Calculated properties

formula & symmetry & method & remark & enthalpy of mixing ΔH$_{mix}$ from the Amm2 end members BaSrTi$_{2}$O$_{6}$ and BaSrZr$_{2}$O$_{6}$ [meV atom⁻¹] \\
\hline
monoclinic BaO$_{6}$SrTiZr & Pm, monoclinic & DFT-HSE06 & doubtful: it includes the strain energy of another functional's geometry & 17.67 \\